perovskite-type SrHfO3 co-doped on the Sr sublattice with 1 Bi and 1 Na per 8 formula units, lowest-energy config. found, stress σ = 0, s.g. P1 by r2SCAN+rVV10 (remark: not checked against measurements; functionals give different space groups) -> average bond length d_av of Hf 2.078 Å, length of the shortest bond to any hafnium atom 2.018 Å, ECoN(Hf) 6, maximum Hf displacement from the ideal position 0.10 Å, maximum O displacement from the ideal position 0.54 Å